Calculations on CaCu5-type Ni5Y with DFT (LDA) (remark: doubtful) yield a formation energy of -0.3 eV/atom. In experiments on it, the formation enthalpy is -204 kJ/mol (298 K, aluminium solution calorimetry).

Calculations on K2MgO2 [Immm] with SCAN yield a formation energy of -1.8 eV/atom.